Within r²SCAN, monoclinic Hf₂TiNi₃PdAs₄ in Pm, monoclinic is found to have a maximum ρλ over the transport axes of 341 ×10⁻¹⁶ Ω m².
orthorhombic DyRu₂SiC in Cmcm, orthorhombic was studied in r²SCAN, where its abs. cross section per particle volume (small sphere in water, 400–700 nm) equals 14 μm²/μm³ and its abs. cross section per particle volume (small sphere in water, 700–1350 nm) equals 6.8 μm²/μm³.
rhombohedral Li₄Ga in R3̄m, rhombohedral was studied in r²SCAN, where its maximum ρλ over the transport axes equals 27.5 ×10⁻¹⁶ Ω m².
Within r²SCAN, orthorhombic ScFe₂BC in Cmcm, orthorhombic is found to have a K0 of 185 GPa.
triclinic BaPdF₅ in P1̄, triclinic was studied in r²SCAN, where its rate of change of the band gap with pressure equals -29.4 meV/GPa, its calculated bandgap volume deformation potential αV equals 1.27 eV, its calculated direct-gap volume deformation potential aV equals 0.66 eV and its modulus of hydrostatic compression equals 43.3 GPa.
triclinic C₁₄H₂₁N₃OS in P1̄, triclinic was studied in r²SCAN+rVV10, where its electron effective mass m* equals 4.60 m0.
rhombohedral Ca₃Zn₂Al₇ in R3̄m, rhombohedral was studied in r²SCAN (remark: metallic, and in good metals electrons carry most of the heat), where its bulk/shear modulus ratio equals 1.40, its longitudinal wave speed cL equals 6.45 km/s, its shear sound velocity equals 3.90 km/s, its vm equals 4.31 km/s, its θD equals 475 K and its minimum lattice thermal conductivity κ_min equals 1.1 W/(m·K).
Within r²SCAN, Y3Mg2Ag3 in Immm is found to have an occupation n_4d per Y atom of 2.2, a band center ε_4d − EF of occupied Y states of -1.81 eV, an occupation n_4d per Ag atom of 9.8 and a band center ε_4d − EF of occupied Ag states of -5.27 eV.
tetragonal CsTl₂VSe₄ in I4̄2m, tetragonal was studied in r²SCAN+rVV10 shifted to the HSE06 gap, where its refractive index n (λ → ∞) equals 2.67, its ε_inf equals 7.12, its RI at 589 nm equals 3.12, its Δn (long-wavelength limit) equals 0.367, its birefringence Δn at 589 nm equals 0.636 and its optical absorption edge at 1 μm⁻¹ (direct transitions only) equals 2.42 eV.
hexagonal Y₆GaSn₂ in P6̄2m, hexagonal was studied in r²SCAN, where its occupation n_5s per Sn atom equals 1.4, its band center ε_5s − EF of occupied Sn states equals -7.37 eV, its occupation n_5p per Sn atom equals 3.3 and its band center ε_5p − EF of occupied Sn states equals -1.97 eV.
Within r²SCAN, tetragonal Sr₂MgPt₃Al₄ in P4̄m2, tetragonal is found to have a width of the hyperbolic region of 0.00 eV and a ⟨ε2^inter⟩ (800–2500 nm) of 35.
orthorhombic TiTaB₃ in Cmcm, orthorhombic was studied in r²SCAN, where its average volume per atom equals 9.6 A^3/atom.
Within r²SCAN, MgVNi14 in P4/mmm is found to have an average volume per atom of 10.9 A^3/atom.
Within r²SCAN, cubic SrTl in Pm3̄m, cubic is found to have a K0 of 30 GPa.
Within r²SCAN, monoclinic La₄AgAl in P2₁/m, monoclinic is found to have a DOS at the Fermi level of 1.13 per eV per atom.
Within r²SCAN+U shifted to the HSE06 gap, triclinic MnVF₆ in P1̄, triclinic is found to have a calculated absorption threshold measured from the band-gap energy of 0.02 eV, an optical absorption edge at 10 μm⁻¹ (direct transitions only) of 2.50 eV, an absorption coefficient at 589 nm from direct transitions of 0.00 per μm and a theoretical maximum power conversion efficiency of a 0.5 μm thick solar cell from direct absorption of 12.2 %.
Within r²SCAN+U, tetragonal Ra₂YCr₃O₈ in P4/mmm, tetragonal is found to have a reflectance dip wavelength of 410 nm and a R at the reflectance dip of 14 %.
orthorhombic La₇GdO₁₂ in I2₁2₁2₁, orthorhombic was studied in r²SCAN, where its hole eff. mass (b direction) equals 7.5 m0, its a-axis hole mass mh,a equals 8.7 m0 and its hole effective mass along the c axis equals 9.0 m0.
tetragonal Ca₆CuZn in I4/mmm, tetragonal was studied in r²SCAN, where its elastic constant C11 equals 39.0 GPa, its elastic constant C12 equals 18.4 GPa, its elastic constant C13 equals 15.3 GPa, its elastic constant C33 equals 40.6 GPa, its elastic constant C44 equals 14.4 GPa and its elastic constant C66 equals 19.2 GPa.
Within r²SCAN, orthorhombic Ca₂AgGe₂Si in Fmmm, orthorhombic is found to have a shear modulus of 41.5 GPa, an elastic modulus of 102 GPa, a Poisson coefficient of 0.23, a theoretical density of 4.48 g/cc, a modulus of hydrostatic compression of 56.9 GPa and an AU of 0.88.
hexagonal Hf₄ZnC₂As in P6̄m2, hexagonal was studied in r²SCAN, where its Bader volume averaged over Hf sites equals 13.3 Å3, its Bader volume averaged over Zn sites equals 23.9 Å3, its Bader volume averaged over C sites equals 14.4 Å3 and its Bader volume averaged over As sites equals 22.3 Å3.
Within r²SCAN+rVV10, monoclinic Tl₃La₂BiTe₆ in C2/m, monoclinic is found to have a mean atoms-in-molecules (AIM) charge on Tl of 0.48 e, a mean atoms-in-molecules (AIM) charge on La of 1.73 e, a mean atoms-in-molecules (AIM) charge on Bi of 0.86 e and a mean atoms-in-molecules (AIM) charge on Te of -0.96 e.
tetragonal CaAuGa₅ in P4/mmm, tetragonal was studied in r²SCAN, where its partial DOS of Ca 3d states at EF per eV and Ca atom equals 0.26, its partial DOS of Au 5d states at EF per eV and Au atom equals 0.11, its partial DOS of Ga 4s states at EF per eV and Ga atom equals 0.099 and its partial DOS of Ga 4p states at EF per eV and Ga atom equals 0.30.
tetragonal ordered Mg₀.₈Cd₀.₂S in I4̄m2, tetragonal was studied in r²SCAN, where its effective hole mass parallel to the ab plane equals 1.2 m0 and its hole effective mass along the c axis equals 18 m0.
tetragonal La₂Ir₄SnAs₃ in P4̄m2, tetragonal was studied in r²SCAN, where its Im ε_inter at ħω = 0.5 eV equals 27, its Im ε_inter at ħω = 0.75 eV equals 24, its Im ε_inter at ħω = 1 eV equals 25, its Im ε_inter at ħω = 1.25 eV equals 22, its Im ε_inter at ħω = 1.5 eV equals 19 and its Im ε_inter at ħω = 2 eV equals 15.
Within r²SCAN, tetragonal Zr₄Co₄Si₇ in I4/mmm, tetragonal is found to have an average volume per atom of 13.9 A^3/atom.
tetragonal Cs₂SiH₅F in I4mm, tetragonal was studied in r²SCAN, where its calculated minimum direct band gap equals 3.73 eV.
cubic RbC₁₀ in Im3̄, cubic was studied in r²SCAN shifted to the HSE06 gap, where its absorption coefficient at 589 nm from direct transitions equals 22 per μm and its theoretical maximum power conversion efficiency of a 0.5 μm thick solar cell from direct absorption equals 20.6 %.
Cu3Ni3S8 in R-3m was studied in r²SCAN, where its maximum ρλ over the transport axes equals 25.4 ×10⁻¹⁶ Ω m² and its current spin polarisation P equals 49 %.
Sn3TeSe3 in P21/m was studied in HSE, where its calculated band gap including spin-orbit coupling equals 0.00 eV.
TiCuGe in Pnma was studied in r²SCAN, where its DOS at the Fermi level equals 0.59 per eV per atom.
tetragonal SrFeGe in P4/nmm, tetragonal was studied in r²SCAN+rVV10, where its occupation n_3d per Fe atom equals 6.7, its band center ε_3d − EF of occupied Fe states equals -2.60 eV, its occupation n_4s per Ge atom equals 1.6, its band center ε_4s − EF of occupied Ge states equals -8.47 eV, its occupation n_4p per Ge atom equals 3.9 and its band center ε_4p − EF of occupied Ge states equals -2.22 eV.